DFT results

Calculations on Mg3CdZn2O6 [Cm] ((001)-plane biaxial strain: +2%) with LAK yield a theoretical band-gap energy of 1.97 eV. With WC, we obtain for L10 PtNi [P4/mmm] (at 16 GPa) a theoretical band-gap energy of 0.00 eV. In the lab, Pt0.5Ni0.5 (alloy, disordered fcc, Fm-3m) at ambient pressure shows a band gap of 0 eV (a metal, no gap). Calculations on SiWN2 [P3m1] with PET-OMat-S (machine-learned potential) yield an atomic volume of 10.6 Å³ per atom. Calculations on PdNi5Al6 [C2/m] ((010)-plane biaxial strain: +0.75%) with PBEsol yield an a of 8.275 angstrom, a unit cell dimension b of 5.722 angstrom, a length of lattice vector c of 6.520 angstrom, a mass density of 6.365 g/cm³, a ⟨dNN⟩ of 2.486 angstrom and a minimum first-shell distance around Ni of 2.478 angstrom.